First-principles data

Crystal, Symmetry, Functional, ΔE_mix vs. C2/m SnGeS2Se2 and C2/m SnSiS2Se2 [meV/atom]
triclinic Sn2SiGeS4Se4, "P-1, #2", HSE06+D3, -1.347